Calculations on the point defect Pd$_{Y}$ in YB$_6$ [Pm-3m] (1/4 substitution) with DFT (PBEsol) yield an average DOS within approximately ±0.4 eV of the Fermi level of 0.101 states/eV per atom.
With r2SCAN meta-GGA, we obtain for the point defect Bi$_{Zr}$ in ZrPdSi [Pnma] (1/8 substitution) an energy of substitution of 4.3 eV.
Calculations on V substituting for Mo in TaNbMoCr [F-43m] (1 in 8) with HSE06 hybrid DFT (remark: doubtful: it includes the strain energy of another functional's geometry) yield an energy of substitution of 0.3 eV.
Calculations on the point defect Ta$_{Nb}$ in A15 Nb$_3$Ir (1/24 substitution) with DFT (PBEsol) yield a cell length a of 5.112 angstrom, an average distance from the impurity site to the 14 nearest atoms of 2.969 angstrom and a ΔV$_{atom}$/V$_{atom}$ of 0.010 %.
With r2SCAN meta-GGA, we obtain for a neutral Pt-on-Ag antisite in ZrPt6Ag [P4/mmm] (32-atom cell) an average DOS within approximately ±0.4 eV of the Fermi level of 0.774 states/eV per atom.
With DFT (PBEsol), we obtain for L12 CrNi$_3$ an average DOS within approximately ±0.4 eV of the Fermi level of 1.226 states/eV per atom, an electron spin polarization in an energy window around E$_F$ of 66.00 % and a largest local magnetic moment (spin contribution) of 1.959 μB.
With SCAN, we obtain for TaAg [Pm-3m] a reflectivity R(λ = 589 nm) of 54.38 %, a n(589 nm) of 2.639, an extinction coefficient at 589 nm of 3.146, a n(193 nm) of 2.417 and an extinction coefficient at 193 nm of 2.240.
With DFT (PBEsol), we obtain for Mn3Cr5Co [Imm2] an average volume per atom of 11 Å^3/atom.
With HSE06 hybrid DFT, we obtain for the (10-10) surface of Sn2GeSi [P-3m1] (14.6 Å film, hydrogen-capped) an average DOS within approximately ±0.2 eV of the Fermi level of 0.030 states/eV per atom.
Calculations on La$_4$InSnGe$_4$ [P4/m] with BEEF-vdW yield an average volume per atom of 27 Å^3/atom.
With DFT (PBEsol), we obtain for a (001) slab of NpSb [Fm-3m] (18.4 Å slab) an average DOS within approximately ±0.2 eV of the Fermi level of 4.103 states/eV per atom, an electron spin polarization in an energy window around E$_F$ of 96.18 % and a largest local magnetic moment (spin contribution) of 3.634 μB.
With r2SCAN meta-GGA, we obtain for LaRhSi$_2$ [P2$_1$/m] a heat of formation of -1.0 eV atom⁻¹.
With PET-OMat-S (machine-learned potential), we obtain for the point defect Co$_{Ru}$ in Mg$_2$RuPt$_9$ [P4/mmm] (1/4 substitution) an energy of substitution of -0.5 eV.
Calculations on Sr$_2$ZrAlO$_6$ [Fm-3m] with HSE06 hybrid DFT yield an average DOS within approximately ±0.4 eV of the Fermi level of 0.364 states/eV per atom.
Calculations on the (100) surface plane of Ag2CuSe4Sn [I-4] (film 8.8 angstroms in thickness) with r2SCAN+D3(BJ) yield a WF of 5.2 eV.
With r2SCAN meta-GGA, we obtain for Sc4Co2Au [R-3m] a cell length a of 4.493 angstrom, a c-axis lattice parameter of 21.52 angstrom, a density of 6.552 g/cm3, an average distance from each atom to its closest neighbor of 2.660 angstrom and a shortest interatomic distance of 2.618 angstrom.
Calculations on a (10-10) slab of Hf$_3$PdNi$_2$Al$_3$ [P-62m] (18.0 Å slab) with DFT (PBEsol) yield an average DOS within approximately ±0.2 eV of the Fermi level of 0.535 states/eV per atom.
With WC, we obtain for the point defect La$_{Sr}$ in SrMgPt$_2$Zn [I-4m2] (1/5 substitution) an average DOS within approximately ±0.4 eV of the Fermi level of 0.379 states/eV per atom.
With AM05, we obtain for a (010) slab of CuBiO$_2$ [C2/m] (9.0 Å slab) an ionization energy of 4.2 eV.
Calculations on the point defect Ni$_{Pt}$ (11-fold site) in β-Pt$_2$Si (16.7% Ni doping) with SG4 yield an average DOS within approximately ±0.4 eV of the Fermi level of 0.286 states/eV per atom.
With DFT-LDA, we obtain for the neutral point defect V$_{Br}$ in Tl$_2$WCl$_4$Br$_2$ [C2/m] (relative to the pure elements, supercell of 36 atoms) (remark: doubtful: it includes the strain energy of another functional's geometry) an E$_f$ of 3.4 eV.
Calculations on CoPdNi$_4$ [P3m1] with HSEsol yield a total magnetic moment per atom of 0.9 μB/atom.
With vdW-DF2, we obtain for a (001) slab of SrSnS$_2$ [P2$_1$/m] (11.8 Å slab) (remark: doubtful: it includes the strain energy of another functional's geometry) a surface energy γ of 0.4 J/m^2.
With vdW-DF3-opt1, we obtain for a sheet of Al2Te5 [C2/m] (2 layers) an E$_{vac}$ − E$_{CBM}$ of 3.9 eV.